Simulation summary

DFT (PBEsol) run on cubic TiRuTe (F4̄3m), (110) facet, d_slab = 10.7 Å finished: surface energy = 1.52 J/m2
EAM (force field) run on monoclinic ordered W₀.₆Mo₀.₄ (C2/m), (100) facet, d_slab = 10.6 Å finished: surface energy = 2.67 J/m2
WC run on rhombohedral ordered In₀.₈Ga₀.₂As (R3m), (112̄0) facet, d_slab = 4.2 Å (remark: doubtful: it includes the strain energy of another functional's geometry) finished: surface energy = 0.46 J/m2
SevenNet-l3i5 (machine-learned potential) run on aluminum antimonide, (110) facet, d_slab = 8.7 Å finished: surface energy = 0.48 J/m2
DFT-LDA run on trigonal NbWCN (P3m1), (112̄0) facet, d_slab = 4.4 Å (remark: doubtful: it includes the strain energy of another functional's geometry) finished: surface energy = 3.86 J/m2
PET-OMat-S (machine-learned potential) run on rhombohedral ordered PbS₀.₅Se₀.₅ (R3̄m), (112̄0) facet, d_slab = 8.6 Å finished: surface energy = 0.24 J/m2
PET-OMat-S (machine-learned potential) run on C40 NbSi2 (P6422), (0001) surface, 8.8 Å film finished: surface energy = 1.87 J/m2
DFT-LDA run on α-nickel(II) sulfide, (112̄0) facet, d_slab = 6.8 Å finished: surface energy = 0.75 J/m2
RPBE run on rock salt lead telluride (Fm3̄m), (001) facet, d_slab = 13.1 Å (remark: doubtful: it includes the strain energy of another functional's geometry) finished: surface energy = 0.06 J/m2
DFT (PBEsol) run on L11 CoPt, (112̄0) facet, d_slab = 6.7 Å finished: surface energy = 2.40 J/m2
DFT (PBEsol) run on alpha-cristobalite germanium dioxide (P4₁2₁2), (100) facet, d_slab = 5.0 Å finished: surface energy = 0.49 J/m2
PET-OMat-S (machine-learned potential) run on brezinaite (Cr₃S₄) (C2/m), (001) facet, d_slab = 5.4 Å finished: surface energy = 0.98 J/m2
DFT (PBEsol) run on zinc-blende GaAs (F-43m), (110) surface, 8.1 Å film (remark: doubtful: it includes the strain energy of another functional's geometry) finished: surface energy = 0.71 J/m2 [lab value: surface energy = 0.86 J/m² (zinc-blende, (110) face)]
r2SCAN meta-GGA run on C54 TiGe2 (Fddd), (001) surface, 6.5 Å film finished: surface energy = 1.69 J/m2
DFT (PBEsol) run on orthorhombic Si₂CGe (Pmn2₁), (100) facet, d_slab = 8.4 Å finished: surface energy = 1.19 J/m2
EAM (force field) run on orthorhombic TiMo₄ (Fmmm), (010) facet, d_slab = 4.5 Å finished: surface energy = 2.00 J/m2